Compound  Symmetry  Case  Functional  Remark  Result
AgCuAl2  P-6m2  In substituting for Ag, 11.1% In  r2SCAN  -  DOS within ~0.4 eV of EF 0.302 states/eV per atom
CoNiSi4  P-1  -  PBE  -  DOS within ~0.4 eV of EF 0.185 states/eV per atom
Heusler LiAg2Sn  -  -  PBEsol  -  DOS within ~0.4 eV of EF 0.216 states/eV per atom
Be5Zr  P6/mmm  neutral B interstitial, 54-atom cell  AM05  -  DOS within ~0.4 eV of EF 0.265 states/eV per atom
BaAlGe  P-6m2  under +2.25% of biaxial strain in the (0001) plane (on the ordered crystal's own axes)  WC  -  DOS within ~0.4 eV of EF 0.548 states/eV per atom
CuSb2AlTe5  P3m1  neutral Te vacancy (site 1 of 5), 36-atom cell  PBE+D3(BJ)  doubtful: the average over energy may be far from the value at the Fermi level itself, and can even change the other way  DOS within ~0.4 eV of EF 0.301 states/eV per atom
WN  P6_3/mmc  Nb_{W} center (site 2 of 2), 1 in 16  optB88-vdW  -  DOS within ~0.4 eV of EF 0.343 states/eV per atom
TaWS4  P-6m2  -  PBE+D3(BJ)  -  DOS within ~0.4 eV of EF 0.326 states/eV per atom; Voigt–Reuss–Hill shear modulus 39.25 GPa; polycrystalline Young's modulus (Hill) 97.48 GPa; c11 223.2 GPa; c12 61.02 GPa; c13 8.64 GPa
Hf2ZrWO8  P-4m2  -  LDA  -  DOS within ~0.4 eV of EF 0.316 states/eV per atom; mixing energy relative to Hf3WO8 and Zr3WO8 in the P-4m2 structure 1.712 meV/atom
Zr3MoC4  C2/m  Sc_{Zr} center (site 2 of 2), 16.7% Sc  PBE  -  DOS within ~0.4 eV of EF 0.296 states/eV per atom
tetragonal WSi2  I4/mmm  -  PBEsol  -  DOS within ~0.4 eV of EF 0.129 states/eV per atom
TaWN2  Pmm2  -  AM05  -  DOS within ~0.4 eV of EF 0.378 states/eV per atom
SbAs  R3m  V_{As}^{0} center, 32-atom cell  r2SCAN  -  DOS within ~0.4 eV of EF 0.263 states/eV per atom
Th3Co3SnPb2  Amm2  -  r2SCAN  -  DOS within ~0.4 eV of EF 0.439 states/eV per atom; mixing energy relative to ThCoSn and ThCoPb in the P-62m structure -5.235 meV/atom
FeCo2Ni  I-4m2  neutral Co vacancy (site 1 of 2), 32-atom cell  PBEsol  -  DOS within ~0.4 eV of EF 0.984 states/eV per atom; spin polarization around the Fermi energy -53.37 %; total spin moment ms of the cell 50.12 μB; maximum local spin moment 2.664 μB
Si5C3Ge2  Cm  -  PBEsol  doubtful: it relaxed to a cell whose proportions differ from the given one's by over 8%  DOS within ~0.4 eV of EF 0.178 states/eV per atom